sixfold-coordinated site on ScF3(100), ligand transfer F* + AlCl(CH3)2 → Cl* + AlF(CH3)2, which hands Cl to a top Sc atom (originally bonded to 6 F), cell area 1.62 nm² by r2SCAN+rVV10 => Bader atomic charge of the reacting scandium atom in the transition-state structure 2.28 e, Bader atomic charge of the reacting fluorine atom in the transition-state structure -0.89 e, Bader atomic charge of the reacting aluminum atom in the transition-state structure 2.49 e, Bader atomic charge of the reacting chlorine atom in the transition-state structure -0.70 e